r²SCAN+U gives Mn2Fe2O5F3 in Amm2 a theoretical density of 4.69 g/cm^3 and an E_compound − E_competing phases of 58 meV/atom.

HSE06 with spin-orbit coupling gives ZnGa2SiSb4 in I-42m an Eg (HSE06+SOC) of 0.92 eV, an energy separation between the VBM and the split-off band in HSE06 of 0.736 eV, a HSE06 spin splitting at the valence band maximum of 1 meV, a Rashba parameter at the valence band maximum (HSE06) of 0.17 eV Å, a HSE06 share of the spin texture along one axis near the VBM of 51 % and a HSE06 overall share of valence-band-edge spins along a single axis of 51 %.

r²SCAN predicts that Li3MnN2 in Pn-3m has an E_form of -0.51 eV per atom.

r²SCAN+U predicts that CaMnO(AsO4) in C2/c has a theoretical energy gap of 1.28 eV.

r²SCAN gives Ba4Sr8Au3 in P-3m1 an E_form of -0.33 eV per atom.

r²SCAN+rVV10 predicts that CsRa2Cl5 in I4/mcm has a total magnetic moment per atom of 0.00 Bohr magnetons per atom.

r²SCAN gives Cs3InO3 in C2/m a volume of 25.3 A^3/atom.

r²SCAN gives Fe2O(AsO4) in I41/amd a volume of 12.1 A^3/atom.

r²SCAN predicts that LaMn4Sn2 in Cmmm has a volume of 21.4 A^3/atom.

PBE predicts that LiLa2VO6 in P21/c has a volume of 12.1 A^3/atom.

PBE gives Mn5SiB2 in I4/mcm a theoretical density of 6.79 g/cm^3, an E_compound − E_competing phases of 12 meV/atom, a cohesion energy of 4.97 eV per atom and an electronic density of states at the Fermi level N(EF) of 0.90 per eV per atom.

r²SCAN predicts that aluminium tantalate in I41md has a shear modulus G of 129 GPa and an E-modulus of 328 GPa.

HSE06 predicts that CaGeF6 in R-3 has a volume of 16.2 A^3/atom.

r²SCAN gives ScZr8Cd in P21/m an E_form of -0.02 eV per atom.

PBE predicts that BaIr in Pm-3m has an E_form of 0.43 eV per atom.

r²SCAN+rVV10 gives Rb2PdS6 in P42/m a theoretical density of 3.43 g/cm^3, an E_compound − E_competing phases of 33 meV/atom and a cohesion energy of 3.38 eV per atom.

HSE06 predicts that Lu2HfO4S in Cmc21 has a theoretical energy gap of 4.70 eV.

PBEsol+DMFT at 600 K with a fixed double counting predicts that Co2Ni3Zn5 in P4/mmm (double counting: fixed, kelvin: 600) has a magnetic-ion contribution to the states at the poorer edge of the DMFT gap (0 if there is no gap or a wide band sets it) of 0.0 %.

r²SCAN+rVV10 gives rubidium hydroxide in P4mm a total magnetic moment per atom of 0.00 Bohr magnetons per atom.

PBE predicts that CaLaScO4 in C2/m has a theoretical density of 4.73 g/cm^3, an E_compound − E_competing phases of 81 meV/atom and a cohesion energy of 6.52 eV per atom.

r²SCAN+rVV10 predicts that LuBr2F in P63/mmc has a volume of 22.8 A^3/atom.

r²SCAN predicts that CsAgBr2 in Cmcm has a K0 of 19 GPa.

PBE gives URu2Sn in Fm-3m a volume of 18.4 A^3/atom.

r²SCAN gives K3Ni4Co2Te6 in Immm (remark: the magnetic order is undecided) a total magnetic moment per atom of 0.00 Bohr magnetons per atom.

r²SCAN predicts that TiGe2O6 in Pbcn has an E_form of -2.29 eV per atom.

r²SCAN gives Ti2Ta5Ga3C4 in P63/mmc a volume of 13.6 A^3/atom.

r²SCAN predicts that Tb2Ir2CuAl in C2/m has an E_form of -0.81 eV per atom.

r²SCAN+rVV10 gives half-Heusler LiBeAs a theoretical density of 3.54 g/cm^3, an E_compound − E_competing phases of 65 meV/atom and a cohesion energy of 3.37 eV per atom. As measured, LiBeAs (ZrSiS type, P4/nmm) has a density of 3.41 g/cm³ (single crystal).

HSE06+D3 gives Li2PbO2 in Imm2 an E_form of -1.56 eV per atom.

r²SCAN predicts that Ni2FeS4 in Fd-3m has a maximum atomic magnetic moment μ_max of 3.18 μ_B, a net magnetization of 0.19 T and an absolute value of the spin polarization at EF of 58 %.

r²SCAN gives Ca2Ir2Ge in Immm a shear modulus G of 44 GPa and an E-modulus of 116 GPa.

r²SCAN gives Pd3In2Bi4 in P4/mmm a K0 of 51 GPa.